Computed values

With r2SCAN ΔSCF on r2SCAN+rVV10 geometries, we obtain for a surface Mo atom (bonded to 2 O and 10 Mo, and to C of the adsorbate; 1.0 Å below the adsorbate-free surface's top heavy atom; one of 2 alike) beside intact adsorbed CoCp(CO)2 on Mo(110), with half a layer of O in threefold hollows (2×1) (coverage 0.89 per nm²) (remark: its lab check passed, but had no case like this) a Mo 3d5/2 core-level binding energy relative to E_F (calibrated against one experimental peak) of 228.22 eV, a Mo 3d5/2 relative binding energy (substrate line set to zero) of 0.32 eV, an initial-state term of ΔE_B(Mo 3d5/2) relative to the substrate line of 0.39 eV and a final-state (screening) contribution to the Mo 3d5/2 binding energy shift from the substrate line of -0.07 eV.